Formula & Symmetry & System & Method & Result \\
\hline
BaAl2Te4 & P4/nbm & holes & HSE06 + SOC & S (600 K, doping 1e+18 cm⁻³) 607 uV/K; S (600 K, doping 1e+19 cm⁻³) 411 uV/K; S (600 K, doping 1e+20 cm⁻³) 227 uV/K; S (600 K, doping 1e+21 cm⁻³) 72 uV/K \\
UCr$_{2}$O$_{6}$ & P$\bar{3}$1m, no. 162 & - & r2SCAN+U & rms vibrational amplitude of chromium along a single axis at T = 0 K 0.036 angstrom; rms vibrational amplitude of uranium along a single axis at T = 0 K 0.024 angstrom; rms vibrational amplitude of oxygen along a single axis at T = 0 K 0.054 angstrom \\